{"formula": "wurtzite AlN co-doped with Zn (16.7% of cation sites) and Si (16.7% of cation sites)", "case": "zero stress, one Al₃₂Zn₈Si₈N₄₈ special quasirandom structure (SQS)", "xc": "DFT (PBEsol)", "remark": "the same calculation in r2SCAN+rVV10 missed its lab check", "electromechanical coupling coefficient k_t² [%]": 4.6}
{"formula": "wurtzite GaN co-doped with Ca (16.7% of cation sites) and Ti (16.7% of cation sites)", "case": "(0001) film, +2% biaxial strain, one Ga₃₂Ca₈Ti₈N₄₈ SQS", "xc": "r²SCAN+rVV10", "remark": "not checked against measurements", "electromechanical coupling coefficient k_t² [%]": 7.8}
{"formula": "wurtzite GaN with Ca on 4.17% of the cation sites and Nb on 2.08% of the cation sites", "case": "stress-free, one quasi-random Ga45Ca2NbN48 cell", "xc": "DFT (PBEsol)", "remark": "not checked against measurements", "electromechanical coupling coefficient k_t² [%]": 1.9}
{"formula": "wurtzite AlN co-doped with Zn (12.5% of cation sites) and Ge (12.5% of cation sites)", "case": "zero stress, one Al₃₆Zn₆Ge₆N₄₈ special quasirandom structure (SQS)", "xc": "HSE06 hybrid DFT", "remark": "the same calculation in r2SCAN+rVV10 missed its lab check", "electromechanical coupling coefficient k_t² [%]": 4.5}
{"formula": "La-doped wurtzite GaN with La on 16.7% of cation sites", "case": "zero stress, one Ga₄₀La₈N₄₈ special quasirandom structure (SQS)", "xc": "r²SCAN+rVV10", "remark": "not checked against measurements", "electromechanical coupling coefficient k_t² [%]": 2.2}
{"formula": "wurtzite Al₀.₆₇Sc₀.₃₃N with 8.33% Ca on the cation sublattice and 8.33% O on the anion sublattice", "case": "zero stress, one Al₂₈Sc₁₆Ca₄N₄₄O₄ special quasirandom structure (SQS)", "xc": "DFT-LDA", "remark": "the same calculation in r2SCAN+rVV10 missed its lab check", "electromechanical coupling coefficient k_t² [%]": 24.9}
{"formula": "oxygen-doped wurtzite AlN (6.25% of the anion sites) with 2.08% compensating cation vacancies", "case": "+3% biaxially strained (0001) film, modeled with a cell of Al₄₇N₄₅O₃", "xc": "DFT-LDA", "remark": "the same calculation in r2SCAN+rVV10 missed its lab check", "electromechanical coupling coefficient k_t² [%]": 18.1}
{"formula": "wurtzite GaN with 2.08% Mg on the cation sublattice and 2.08% O on the anion sublattice", "case": "zero stress, one Ga₄₇MgN₄₇O special quasirandom structure (SQS)", "xc": "r2SCAN meta-GGA", "remark": "not checked against measurements", "electromechanical coupling coefficient k_t² [%]": 1.5}
{"formula": "B-doped wurtzite Al₀.₇₅Sc₀.₂₅N with B on 8.33% of cation sites", "case": "(0001) film, -2% biaxial strain, one Al₃₂Sc₁₂B₄N₄₈ SQS", "xc": "r2SCAN meta-GGA", "remark": "the same calculation in r2SCAN+rVV10 missed its lab check", "electromechanical coupling coefficient k_t² [%]": 8.2}
{"formula": "Mg-doped wurtzite ZnO with Mg on 41.7% of cation sites", "case": "zero stress, one Zn₂₈Mg₂₀O₄₈ special quasirandom structure (SQS)", "xc": "r²SCAN+rVV10", "remark": "not checked against measurements", "electromechanical coupling coefficient k_t² [%]": 14.3}
{"formula": "Gd-doped wurtzite Al₀.₇₅Sc₀.₂₅N with Gd on 2.08% of cation sites", "case": "zero stress, one Al₃₅Sc₁₂GdN₄₈ special quasirandom structure (SQS)", "xc": "r2SCAN meta-GGA", "remark": "the same calculation in r2SCAN+rVV10 missed its lab check", "electromechanical coupling coefficient k_t² [%]": 14.5}
{"formula": "B-doped wurtzite AlN with B on 4.17% of cation sites", "case": "(0001) film, -3% biaxial strain, one Al₄₆B₂N₄₈ SQS", "xc": "DFT-LDA", "remark": "the same calculation in r2SCAN+rVV10 missed its lab check", "electromechanical coupling coefficient k_t² [%]": 3.0}
{"formula": "wurtzite GaN co-doped with Zn (16.7% of cation sites) and Ge (16.7% of cation sites)", "case": "zero stress, one Ga₃₂Zn₈Ge₈N₄₈ special quasirandom structure (SQS)", "xc": "r2SCAN meta-GGA", "remark": "not checked against measurements", "electromechanical coupling coefficient k_t² [%]": 1.1}
{"formula": "In-doped wurtzite AlN with In on 33.3% of cation sites", "case": "(0001) film, -1% biaxial strain, one Al₃₂In₁₆N₄₈ SQS", "xc": "r²SCAN+rVV10", "remark": "this method missed its lab check", "electromechanical coupling coefficient k_t² [%]": 3.9}
{"formula": "Sc-doped wurtzite GaN with Sc on 33.3% of cation sites, confined to alternate (0001) planes", "case": "fully relaxed Ga₃₂Sc₁₆N₄₈ supercell", "xc": "HSE06 hybrid DFT", "remark": "not checked against measurements", "electromechanical coupling coefficient k_t² [%]": 5.5}
{"formula": "wurtzite Al₀.₆₇Sc₀.₃₃N with 2.08% Hf on the cation sublattice and 2.08% C on the anion sublattice", "case": "zero stress, one Al₃₁Sc₁₆HfCN₄₇ special quasirandom structure (SQS)", "xc": "DFT (PBEsol)", "remark": "the same calculation in r2SCAN+rVV10 missed its lab check", "electromechanical coupling coefficient k_t² [%]": 27.8}
{"formula": "Er-doped wurtzite GaN with Er on 4.17% of cation sites", "case": "zero stress, one Ga₄₆Er₂N₄₈ special quasirandom structure (SQS)", "xc": "DFT (PBEsol)", "remark": "not checked against measurements", "electromechanical coupling coefficient k_t² [%]": 2.0}
{"formula": "wurtzite GaN co-doped with Mg (8.33% of cation sites) and Nb (4.17% of cation sites)", "case": "zero stress, one Ga₄₂Mg₄Nb₂N₄₈ special quasirandom structure (SQS)", "xc": "DFT (PBEsol)", "remark": "not checked against measurements", "electromechanical coupling coefficient k_t² [%]": 2.3}
{"formula": "La-doped wurtzite Al₀.₇₅Sc₀.₂₅N with La on 2.08% of cation sites", "case": "zero stress, one Al₃₅Sc₁₂LaN₄₈ special quasirandom structure (SQS)", "xc": "DFT (PBEsol)", "remark": "the same calculation in r2SCAN+rVV10 missed its lab check", "electromechanical coupling coefficient k_t² [%]": 16.9}
{"formula": "wurtzite GaN with 8.33% Zn on the cation sublattice and 8.33% O on the anion sublattice", "case": "zero stress, one Ga₄₄Zn₄N₄₄O₄ special quasirandom structure (SQS)", "xc": "HSE06 hybrid DFT", "remark": "not checked against measurements", "electromechanical coupling coefficient k_t² [%]": 1.7}
{"formula": "wz-Al₀.₇₅Sc₀.₂₅N containing compensating V_cation (4.17% of cation sites) and V_N (4.17% of N sites)", "case": "zero stress, one Al₃₄Sc₁₂N₄₆ special quasirandom structure (SQS)", "xc": "DFT-LDA", "remark": "the same calculation in r2SCAN+rVV10 missed its lab check", "electromechanical coupling coefficient k_t² [%]": 29.4}
{"formula": "Sc-doped wurtzite AlN with Sc on 8.33% of cation sites", "case": "(0001) film, -3% biaxial strain, one Al₄₄Sc₄N₄₈ SQS", "xc": "DFT-LDA", "remark": "the same calculation in r2SCAN+rVV10 missed its lab check", "electromechanical coupling coefficient k_t² [%]": 4.1}
{"formula": "wurtzite AlN co-doped with Zn (16.7% of cation sites) and Ta (8.33% of cation sites)", "case": "zero stress, one Al₃₆Zn₈Ta₄N₄₈ special quasirandom structure (SQS)", "xc": "r2SCAN meta-GGA", "remark": "the same calculation in r2SCAN+rVV10 missed its lab check", "electromechanical coupling coefficient k_t² [%]": 6.7}
{"formula": "cation-deficient wurtzite Al₀.₆₇Sc₀.₃₃N with 4.17% of cation sites vacant to compensate Ge on 12.5% of cation sites", "case": "zero stress, one Al₂₄Sc₁₆Ge₆N₄₈ special quasirandom structure (SQS)", "xc": "DFT (PBEsol)", "remark": "the same calculation in r2SCAN+rVV10 missed its lab check", "electromechanical coupling coefficient k_t² [%]": 20.1}
{"formula": "Lu-doped wurtzite AlN with Lu on 16.7% of cation sites", "case": "(0001) film, -2% biaxial strain, one Al₄₀Lu₈N₄₈ SQS", "xc": "DFT-LDA", "remark": "the same calculation in r2SCAN+rVV10 missed its lab check", "electromechanical coupling coefficient k_t² [%]": 6.7}
{"formula": "Lu-doped wurtzite AlN with Lu on 8.33% of cation sites", "case": "zero stress, one Al₄₄Lu₄N₄₈ special quasirandom structure (SQS)", "xc": "DFT (PBEsol)", "remark": "the same calculation in r2SCAN+rVV10 missed its lab check", "electromechanical coupling coefficient k_t² [%]": 10.0}
{"formula": "wurtzite AlN with Er on 25% of the cation sites", "case": "stress-free, one quasi-random Al36Er12N48 cell", "xc": "HSE06 hybrid DFT", "remark": "the same calculation in r2SCAN+rVV10 missed its lab check", "electromechanical coupling coefficient k_t² [%]": 11.9}
{"formula": "wurtzite AlN co-doped with Mg (12.5% of cation sites) and Ge (12.5% of cation sites)", "case": "zero stress, one Al₃₆Mg₆Ge₆N₄₈ special quasirandom structure (SQS)", "xc": "r²SCAN+rVV10", "remark": "this method missed its lab check", "electromechanical coupling coefficient k_t² [%]": 6.4}
{"formula": "B-doped wurtzite AlN with B on 16.7% of cation sites", "case": "(0001) film, +2% biaxial strain, one Al₄₀B₈N₄₈ SQS", "xc": "r²SCAN+rVV10", "remark": "this method missed its lab check", "electromechanical coupling coefficient k_t² [%]": 9.4}
{"formula": "wurtzite GaN co-doped with Sr (12.5% of cation sites) and Sn (12.5% of cation sites)", "case": "zero stress, one Ga₃₆Sr₆Sn₆N₄₈ special quasirandom structure (SQS)", "xc": "r²SCAN+rVV10", "remark": "not checked against measurements; the gap is narrow, which makes responses unsure", "electromechanical coupling coefficient k_t² [%]": 1.9}
{"formula": "Lu-doped wurtzite Al₀.₆₇Sc₀.₃₃N with Lu on 8.33% of cation sites", "case": "zero stress, one Al₂₈Sc₁₆Lu₄N₄₈ special quasirandom structure (SQS)", "xc": "DFT-LDA", "remark": "the same calculation in r2SCAN+rVV10 missed its lab check", "electromechanical coupling coefficient k_t² [%]": 29.9}
{"formula": "cation-deficient wurtzite ZnO with 4.17% of cation sites vacant to compensate Sn on 4.17% of cation sites", "case": "zero stress, one Zn₄₄Sn₂O₄₈ special quasirandom structure (SQS)", "xc": "HSE06 hybrid DFT", "remark": "not checked against measurements", "electromechanical coupling coefficient k_t² [%]": 20.0}